{"formula": "3C-SiC", "sg": "F-43m", "case": "Zn on C's site, charge +4, Zn relaxed off the site, like an interstitial beside a vacancy, no free-carrier scattering, 1e20 defects/cm³", "xc": "r²SCAN + T-matrix and Boltzmann transport", "remark": "this method missed its lab check on dopants that give free carriers; may not be converged in the phonon mesh", "lattice thermal conductivity at 300 K with defect scattering from the mass difference only [W/(m K)]": 252}
{"formula": "ZnO", "case": "Sb at the Zn position (SbZn), charge state +1, free-carrier scattering neglected, directionally averaged", "xc": "r²SCAN + T-matrix and Boltzmann transport", "remark": "this method missed its lab check on dopants that give free carriers; the defect's scattering is probably a little low", "κL at 300 K with 1 × 10¹⁷ defects/cm³ [W/(m K)]": 47.9, "κL at 300 K with 1 × 10¹⁸ defects/cm³ [W/(m K)]": 46.4, "lattice thermal conductivity (LTC) with 1 × 10^19 defects/cm^3 at T = 300 K [W/(m K)]": 39.0, "lattice thermal conductivity κL (300 K, 1e20 defects/cm³) [W/(m K)]": 22.1, "lattice part of the thermal conductivity at 300 K with 1 × 10²¹ defects per cm³ [W/(m K)]": 6.68}
{"formula": "AlN", "case": "vacancy on the N sublattice, charge state +3, free-carrier scattering neglected, directionally averaged", "xc": "PBEsol (partly with r²SCAN force constants) + T-matrix and Boltzmann transport", "remark": "the same calculation in r2SCAN missed its lab check on dopants that give free carriers; the defect's scattering is probably a little low; a lower structure may have been missed; this charge state may not be the stable one", "κL at 300 K with 1 × 10¹⁷ defects/cm³ [W/(m K)]": 312, "κL at 300 K with 1 × 10¹⁸ defects/cm³ [W/(m K)]": 304, "lattice thermal conductivity (LTC) with 1 × 10^19 defects/cm^3 at T = 300 K [W/(m K)]": 251, "lattice thermal conductivity κL (300 K, 1e20 defects/cm³) [W/(m K)]": 125, "lattice part of the thermal conductivity at 300 K with 1 × 10²¹ defects per cm³ [W/(m K)]": 40.4}
{"formula": "monoclinic HfO2", "sg": "P21/c", "case": "Al at the Hf position (AlHf), defect charge -1, conc. 1E20 cm-3, w/o free-carrier scattering, directional avg.", "xc": "r²SCAN + T-matrix and Boltzmann transport", "remark": "this method missed its lab check on dopants that give free carriers; the defect's scattering is probably a little low; the host's anharmonic force constants fit less well than usual", "phonon thermal conductivity at 300 K with mean free paths limited to 20 nm by boundary scattering [W/(m K)]": 4.77, "phonon thermal conductivity at 300 K with mean free paths limited to 100 nm by boundary scattering [W/(m K)]": 7.19, "phonon thermal conductivity at 300 K with mean free paths limited to 1000 nm by boundary scattering [W/(m K)]": 9.92}